Simulation summary

Formula  Symmetry  Functional  Remark  Result
PbSbO2I  Cmcm  MACE-MPA-0 (machine-learned potential)  -  shear modulus (Hill average) 16.93 GPa; Young's modulus (Hill average) 44.45 GPa; Poisson's ratio (Hill average) 0.312; longitudinal speed of sound in a polycrystal 2.956 km/s; transverse speed of sound in a polycrystal 1.544 km/s; elastic Debye temperature 181.3 K
Pt2ZnGe2  P-3m1  PET-OMAD-S (machine-learned potential)  -  shear modulus (Hill average) 32.93 GPa; Young's modulus (Hill average) 91.28 GPa; elastic constant C11 160.5 GPa; elastic constant C12 102.0 GPa; elastic constant C13 121.7 GPa; elastic constant C33 217.7 GPa
ZnHg2SSe2  Cmc21, No. 36  PBEsol  -  shear modulus (Hill average) 18.33 GPa; Young's modulus (Hill average) 49.79 GPa; highest zone-centre vibration of the computed cell 304.3 cm⁻¹; Poisson's ratio (Hill average) 0.358; longitudinal speed of sound in a polycrystal 3.399 km/s; transverse speed of sound in a polycrystal 1.599 km/s
MoFe4  P-1, No. 2  CHGNet 0.3.0 (machine-learned potential)  -  shear modulus (Hill average) 36.71 GPa; Young's modulus (Hill average) 102.3 GPa; elastic constant C11 197.8 GPa; elastic constant C12 123.2 GPa; elastic constant C13 155.1 GPa; elastic constant C33 186.3 GPa
Y2SeSTe  Imm2, No. 44  PET-OMAD-S (machine-learned potential)  -  shear modulus (Hill average) 23.89 GPa; Young's modulus (Hill average) 60.59 GPa; energy of mixing from Y2Se2Te and Y2S2Te in the Immm structure 10.65 meV/atom; Poisson's ratio (Hill average) 0.268; longitudinal speed of sound in a polycrystal 4.033 km/s; transverse speed of sound in a polycrystal 2.271 km/s
CdZn4Se4Te  R3m, No. 160  PBEsol  -  shear modulus (Hill average) 22.85 GPa; Young's modulus (Hill average) 60.50 GPa; elastic constant C11 90.98 GPa; elastic constant C12 40.42 GPa; elastic constant C13 36.35 GPa; elastic constant C33 108.3 GPa
BaAl4O7  P63/m, No. 176  HSE06  -  shear modulus (Hill average) 93.94 GPa; Young's modulus (Hill average) 237.2 GPa; elastic constant C11 295.1 GPa; elastic constant C12 127.5 GPa; elastic constant C13 78.20 GPa; elastic constant C33 341.6 GPa
IrCuZnGa  I-4m2, No. 119  MACE-MPA-0 (machine-learned potential)  -  shear modulus (Hill average) 50.07 GPa; Young's modulus (Hill average) 136.2 GPa; elastic constant C11 211.2 GPa; elastic constant C12 125.5 GPa; elastic constant C13 148.3 GPa; elastic constant C33 197.1 GPa
RuCoPbO6  P312, No. 149  CHGNet 0.3.0 (machine-learned potential)  -  shear modulus (Hill average) 20.00 GPa; Young's modulus (Hill average) 51.07 GPa; elastic constant C11 110.4 GPa; elastic constant C12 55.99 GPa; elastic constant C13 21.67 GPa; elastic constant C33 27.09 GPa
Li2BaCaBi2  C2/m, No. 12  PET-OMat-S (machine-learned potential)  -  shear modulus (Hill average) 22.96 GPa; Young's modulus (Hill average) 54.37 GPa; Poisson's ratio (Hill average) 0.184; longitudinal speed of sound in a polycrystal 3.241 km/s; transverse speed of sound in a polycrystal 2.017 km/s; elastic Debye temperature 213.3 K
YScO3  Pnma, No. 62  r2SCAN  -  shear modulus (Hill average) 89.49 GPa; Young's modulus (Hill average) 230.0 GPa; Poisson's ratio (Hill average) 0.285; longitudinal speed of sound in a polycrystal 7.770 km/s; transverse speed of sound in a polycrystal 4.260 km/s; elastic Debye temperature 613.4 K
Sc4PdIn3  P4/mmm, No. 123  PET-OMAD-S (machine-learned potential)  -  shear modulus (Hill average) 33.97 GPa; Young's modulus (Hill average) 88.69 GPa; elastic constant C11 113.0 GPa; elastic constant C12 46.73 GPa; elastic constant C13 68.07 GPa; elastic constant C33 92.44 GPa
BaZnSe2  P42/m, No. 84  r2SCAN  -  shear modulus (Hill average) 12.88 GPa; Young's modulus (Hill average) 33.18 GPa; elastic constant C11 40.42 GPa; elastic constant C12 12.23 GPa; elastic constant C13 20.65 GPa; elastic constant C33 51.75 GPa
Hf5Se4  I4/m, No. 87  PET-MAD-S 1.6 (machine-learned potential)  -  shear modulus (Hill average) 45.23 GPa; Young's modulus (Hill average) 115.2 GPa; elastic constant C11 118.2 GPa; elastic constant C12 73.58 GPa; elastic constant C13 53.67 GPa; elastic constant C33 168.1 GPa
ZrNb3C3  R3m  MACE-MPA-0 (machine-learned potential)  doubtful: the cell is unstable against strain in DFT  shear modulus (Hill average) 51.40 GPa; Young's modulus (Hill average) 143.6 GPa; elastic constant C11 407.5 GPa; elastic constant C12 153.1 GPa; elastic constant C13 150.2 GPa; elastic constant C33 359.8 GPa
ZrRhPdAl  I-4m2, No. 119  PET-OMat-S (machine-learned potential)  -  shear modulus (Hill average) 22.86 GPa; Young's modulus (Hill average) 65.42 GPa; elastic constant C11 156.9 GPa; elastic constant C12 153.2 GPa; elastic constant C13 155.6 GPa; elastic constant C33 198.1 GPa
HgHfTiAg  Cmm2, No. 35  MACE-MPA-0 (machine-learned potential)  -  shear modulus (Hill average) 34.26 GPa; Young's modulus (Hill average) 91.18 GPa; elastic constant C11 145.0 GPa; elastic constant C12 53.06 GPa; elastic constant C13 79.58 GPa; elastic constant C33 98.18 GPa
SrPtPoO6  P312, No. 149  PBEsol  -  shear modulus (Hill average) 41.85 GPa; Young's modulus (Hill average) 109.2 GPa; elastic constant C11 196.2 GPa; elastic constant C12 98.17 GPa; elastic constant C13 59.25 GPa
Ag2In2GeO6  C2/m, No. 12  MACE-MPA-0 (machine-learned potential)  -  shear modulus (Hill average) 28.83 GPa; Young's modulus (Hill average) 77.41 GPa; Poisson's ratio (Hill average) 0.342; longitudinal speed of sound in a polycrystal 4.496 km/s; transverse speed of sound in a polycrystal 2.201 km/s; elastic Debye temperature 294.7 K
MgHfSn2  R-3m, No. 166  PET-OMAD-S (machine-learned potential)  -  shear modulus (Hill average) 37.51 GPa; Young's modulus (Hill average) 96.48 GPa; elastic constant C11 122.4 GPa; elastic constant C12 56.08 GPa; elastic constant C13 41.33 GPa; elastic constant C33 155.3 GPa
Sc2TiNbGe2  P-4m2  PET-OMAD-S (machine-learned potential)  -  shear modulus (Hill average) 41.92 GPa; Young's modulus (Hill average) 109.9 GPa; elastic constant C11 121.2 GPa; elastic constant C12 99.10 GPa; elastic constant C13 59.64 GPa; elastic constant C33 198.8 GPa
CsLiTeBr4Cl2  C2, No. 5  SevenNet-l3i5+D3(BJ) (machine-learned potential)  -  shear modulus (Hill average) 3.99 GPa; Young's modulus (Hill average) 10.92 GPa; highest zone-centre vibration of the computed cell 279.4 cm⁻¹; energy of mixing from CsLiTeCl6 and CsLiTeBr6 in the P312 structure -5.094 meV/atom; Poisson's ratio (Hill average) 0.367; longitudinal speed of sound in a polycrystal 2.360 km/s
GaB5N6  P-62m, No. 189  vdW-DF3-opt2  -  shear modulus (Hill average) 78.97 GPa; Young's modulus (Hill average) 197.3 GPa; highest zone-centre vibration of the computed cell 1455 cm⁻¹; Poisson's ratio (Hill average) 0.249
CdSn3At8  Pm, No. 6  rVV10  -  shear modulus (Hill average) 7.39 GPa; Young's modulus (Hill average) 19.54 GPa; highest zone-centre vibration of the computed cell 130.2 cm⁻¹; energy of mixing from CdAt2 and SnAt2 in the R-3m structure 4.312 meV/atom; Poisson's ratio (Hill average) 0.323
CsRb3Gd4Se8  R-3m, No. 166  PET-OMat-S (machine-learned potential)  -  shear modulus (Hill average) 19.90 GPa; Young's modulus (Hill average) 49.94 GPa; elastic constant C11 64.38 GPa; elastic constant C12 19.00 GPa; elastic constant C13 19.56 GPa; elastic constant C33 60.56 GPa
Pt7ZnSi2  I4/mmm  MACE-MPA-0 (machine-learned potential)  -  shear modulus (Hill average) 61.27 GPa; Young's modulus (Hill average) 166.1 GPa; elastic constant C11 262.4 GPa; elastic constant C12 170.7 GPa; elastic constant C13 152.5 GPa; elastic constant C33 252.3 GPa
Au3In2Bi  Cmcm, No. 63  SevenNet-l3i5 (machine-learned potential)  -  shear modulus (Hill average) 12.33 GPa; Young's modulus (Hill average) 34.97 GPa; Poisson's ratio (Hill average) 0.418; longitudinal speed of sound in a polycrystal 2.728 km/s; transverse speed of sound in a polycrystal 1.024 km/s; elastic Debye temperature 119.6 K
InAl3As2Sb2  Cm  PET-OMat-S (machine-learned potential)  -  shear modulus (Hill average) 28.14 GPa; Young's modulus (Hill average) 71.46 GPa; Poisson's ratio (Hill average) 0.270; Vickers hardness (empirical estimate) 4.249 GPa; longitudinal speed of sound in a polycrystal 4.536 km/s; transverse speed of sound in a polycrystal 2.547 km/s
FeCo4Pt  P6/mmm, No. 191  MACE-MPA-0 (machine-learned potential)  -  shear modulus (Hill average) 63.83 GPa; Young's modulus (Hill average) 173.8 GPa; elastic constant C11 350.7 GPa; elastic constant C12 161.2 GPa; elastic constant C13 129.6 GPa; elastic constant C33 340.4 GPa
Sb2SeTe2  P2/m, No. 10  rVV10  -  shear modulus (Hill average) 20.13 GPa; Young's modulus (Hill average) 50.69 GPa; Poisson's ratio (Hill average) 0.259
In2AlGa2As4Bi  C2221  PET-OMat-S (machine-learned potential)  -  shear modulus (Hill average) 27.60 GPa; Young's modulus (Hill average) 69.67 GPa; highest zone-centre vibration of the computed cell 309.5 cm⁻¹; energy of mixing from In2Al3As4Bi and In2Ga3As4Bi in the I-4m2 structure 7.611 meV/atom; Poisson's ratio (Hill average) 0.262; longitudinal speed of sound in a polycrystal 3.989 km/s
Ti3Ru4Zn  R-3m, No. 166  PET-MAD-S 1.6 (machine-learned potential)  -  shear modulus (Hill average) 81.45 GPa; Young's modulus (Hill average) 212.2 GPa; elastic constant C11 279.7 GPa; elastic constant C12 121.8 GPa; elastic constant C13 135.6 GPa; elastic constant C33 265.6 GPa